DFT results

Crystal; Space group; System; Theory; Average lattice thermal conductivity at 300 K (BTE, r2SCAN) with the atomic mass of one element changed [W/m·K]; Phonon thermal conductivity κph in the highest-κ direction at 300 K, from the Boltzmann equation with r2SCAN and a modified mass for one element [W/m·K]; r2SCAN BTE phonon thermal conductivity κph in the direction of poorest heat conduction at 300 K, with one element assigned a different mass [W/m·K]; r2SCAN-BTE phonon thermal conductivity anisotropy factor (highest/lowest direction) at 300 K after changing the atomic mass of one element; Direction-averaged κL at 300 K without isotope scattering (r2SCAN phonon BTE, modified atomic mass for one element) [W/m·K]; Average phonon linewidth-to-frequency ratio at 300 K from the r2SCAN Boltzmann transport equation with the mass of one element modified [%]
MgCdBe2Se4; I-42m; temperature: 300, mass of: Be, mass: 65.4; Boltzmann equation in r2SCAN+rVV10, with Be's mass set to 65.4; 7.92; 8.60; 6.58; 1.31; 8.18; 0.81
orthorhombic indium orthovanadate; -; temperature: 300, mass of: In, mass: 50.9; Boltzmann equation in r2SCAN, with In's mass set to 50.9; 13.31; 16.24; 10.74; 1.51; 13.33; 1.39
CuMgInTe3; Cm; temperature: 300, mass of: Te, mass: 32.1; Boltzmann equation in r2SCAN, with Te's mass set to 32.1; 6.97; 8.42; 5.98; 1.41; 7.03; 1.97
CaMg5O6; C2/m; temperature: 300, mass of: Ca, mass: 112.4; Boltzmann equation in r2SCAN, with Ca's mass set to 112.4; 9.58; 10.31; 8.81; 1.17; 9.83; 1.43
LiCuGa2Te4; I-4; temperature: 300, mass of: Li, mass: 107.9; Boltzmann equation in r2SCAN, with Li's mass set to 107.9; 4.40; 4.55; 4.32; 1.05; 4.50; 1.74
GaAl2N3; Cm; temperature: 300, mass of: Ga, mass: 27.0; Boltzmann equation in r2SCAN, with Ga's mass set to 27; 247.73; 265.82; 229.16; 1.16; 252.47; 0.20
MgHg2Te3; Cc; temperature: 300, mass of: Mg, mass: 200.6; Boltzmann equation in r2SCAN, with Mg's mass set to 200.6; 0.74; 0.80; 0.66; 1.20; 0.74; 5.12
SrY2O4; Pnma; temperature: 300, mass of: O, mass: 32.1; Boltzmann equation in r2SCAN, with O's mass set to 32.1; 3.64; 5.85; 2.46; 2.38; 3.65; 2.09
K4Hf5O12; P-3m1; temperature: 300, mass of: K, mass: 133.0; Boltzmann equation in r2SCAN, with K's mass set to 133; 3.19; 3.69; 2.20; 1.68; 3.21; 2.79
Cu2ZnSiSeS3; Cm; temperature: 300, mass of: Zn, mass: 200.6; Boltzmann equation in r2SCAN, with Zn's mass set to 200.6; 5.67; 6.30; 4.84; 1.30; 5.91; 2.38
Ca3(BO3)P; P63/mmc; temperature: 300, mass of: Ca, mass: 87.6; Boltzmann equation in r2SCAN+rVV10, with Ca's mass set to 87.6; 2.90; 3.29; 2.71; 1.21; 2.97; 2.92
TlScSe2; R-3m; temperature: 300, mass of: Se, mass: 32.1; Boltzmann equation in r2SCAN+rVV10, with Se's mass set to 32.1; 2.35; 2.66; 1.72; 1.55; 2.37; 3.05